{"formula": "Ga2AlN3", "sg": "Cm", "case": "Cm-ordered, unlike-pair fraction 50%", "xc": "LDA", "volume [Å^3/atom]": 10.9}
{"formula": "BaSeI", "sg": "Immm", "xc": "HSE06", "theoretical bandgap [eV]": 3.18}
{"formula": "Mn2Ga2AlIn", "sg": "Pmm2", "case": "Pmm2-ordered, unlike-pair fraction 100%", "xc": "r2SCAN", "remark": "doubtful", "volume [Å^3/atom]": 17.7}
{"formula": "In2AlP2As", "sg": "P3m1", "xc": "GFN1-xTB (tight binding)", "bulk modulus B0 [GPa]": 62}
{"formula": "Cd5HgS5Te", "sg": "P3m1", "case": "at 2 GPa", "xc": "HSE06", "volume [Å^3/atom]": 26.2}
{"formula": "Pt5Cu", "sg": "P-62m", "xc": "LDA", "remark": "doubtful: it includes the strain energy of another functional's geometry", "E_f [eV/atom]": 0.04}
{"formula": "MgZnSe2", "sg": "P4/mmm", "xc": "WC", "DOS within ~0.2 eV of EF [states/eV per atom]": 0.265, "Fermi-surface average of vF [10⁵ m/s]": 2.914, "G_VRH [GPa]": 42.86, "E_VRH [GPa]": 107.9, "elastic tensor component C11 [GPa]": 132.3, "elastic tensor component C12 [GPa]": 48.33}
{"formula": "Li4Nb4SO7", "sg": "Cm", "case": "(001)-plane biaxial strain: +2.25%, cell clamped out of plane", "xc": "BEEF-vdW", "orientationally averaged effective hole mass (harmonic average) [mₑ]": 0.752}
{"formula": "Sr2CdSeO6", "sg": "Fm-3m", "xc": "PBEsol", "wavenumber of the lowest-lying optical phonon at the Brillouin zone centre (negative if imaginary) [1/cm]": -171.9}
{"formula": "C8H9NOS", "sg": "P-1", "case": "at 1.5 GPa", "xc": "SCAN+rVV10", "orientationally averaged effective hole mass (harmonic average) [mₑ]": 2.389}
{"formula": "C8H5ClN4", "sg": "P-1", "case": "at 3 GPa", "xc": "r2SCAN+D3(BJ)", "wavenumber of the lowest-lying optical phonon at the Brillouin zone centre (negative if imaginary) [1/cm]": 39.60}
{"formula": "Ag2HgSiS3Te", "sg": "Cm", "xc": "HSE06", "unit-cell edge length a [Å]": 8.250, "b [Å]": 8.031, "unit cell dimension c [Å]": 7.149, "D_calc [g/cc]": 5.638, "⟨dNN⟩ [Å]": 2.344, "∠(a, c) of the conventional cell [deg]": 123.8}
{"formula": "La3Fe2O3P2", "sg": "I4/mmm", "case": "+4.5% shear deformation between [100] and [001]", "xc": "TM", "DOS within ~0.2 eV of EF [states/eV per atom]": 0.370}
{"formula": "Ga2Hf2O7", "sg": "C2/m", "xc": "HSE06", "unit-cell edge length a [Å]": 7.526, "b [Å]": 7.213, "unit cell dimension c [Å]": 5.249, "D_calc [g/cc]": 7.338, "⟨dNN⟩ [Å]": 1.866, "∠(a, c) of the conventional cell [deg]": 104.9}
{"formula": "MgZn5S4Se2", "sg": "P3m1", "case": "at 1 GPa", "xc": "PBEsol", "electron effective mass m* [mₑ]": 0.16}
{"formula": "CO2", "sg": "Pbcn", "xc": "HSE06+D3", "D_calc [g/cc]": 1.576, "⟨dNN⟩ [Å]": 1.162, "unit cell dimension c [Å]": 5.948, "d_min(C–any atom) [Å]": 1.162, "measured": "CO2 (solid, Pa-3): density = 1.56 g/cm³ (solid)"}